Simulation summary

Li2NbO6Sb in #83 was studied in GGA-PBEsol (remark: doubtful), where its hole mass (harmonic mean over directions) equals 1.545 m_e.
Within vdW-DF-cx, infinite-layer CaCuO2 is found to have a volume of 11.7 Å³/atom.